Computed values

Crystal & Space group & Case & Theory & Remark & Result \\
\hline
the gas-phase dissociation TeMe(NHtBu) → TeMe + NHtBu & - & - & ωB97M-V//ωB97X-D3(BJ) & not checked against measurements & dissociation energy at 0 K 1.99 eV \\
AlN (aluminium nitride) & - & Zn–Ga defect pair ($\mathrm{Zn_{Al}}$–$\mathrm{Ga_{Al}}$), charge 0, spin 1/2, about Cs symmetry, nucleus: N with 3 Al at 1.90 Å and 1 Zn at 2.21 Å, with the most spin & r²SCAN on HSE06 geometries & in a test radical the isotropic part was over 25% off the all-electron value & a$_{iso}$(¹⁴N) 32.4 MHz; ¹⁴N anisotropic hyperfine constant b (A∥ = a + 2b) 25.7 MHz \\
RhAl & Pm-3m & Pt migration by the vacancy mechanism, on Al's site, paired with a vacancy of Al, rich limits set by the pure elements or spontaneous vacancies, ignoring other compounds & r²SCAN & this method missed its lab check; an upper bound; diffusion in real samples may be far faster & activation energy of diffusion with equilibrium vacancies, Rh-rich 2.68 eV; activation energy of diffusion with equilibrium vacancies, Al-rich 4.46 eV \\
bare Rh(111) surface & - & C atom (bonded to H, C and Co, and to 2 Rh of the surface) of intact adsorbed dicobalt hexacarbonyl tert-butylacetylene, surface concentration Γ = 1.01 nm⁻² & PBEsol ΔSCF on r²SCAN+rVV10 geometries & not checked against measurements; partly dissociated, with a bond stretched by over 18%; at best metastable, as a reacted form is lower & core-level C 1s binding-energy shift (relative to C bonded to H, C and 2 Co in gaseous CCTBA, after adding the adsorbate-free surface's work function) -0.87 eV \\